DFT results

When Sr4Cu2O7 in C2/m is calculated with r2SCAN+U, the shear modulus of elasticity is 31 GPa and the elastic modulus is 84 GPa.
We ran r2SCAN meta-GGA on Pd2SeI2 in P41212 and found that its shear modulus of elasticity is 4 GPa and its elastic modulus is 11 GPa.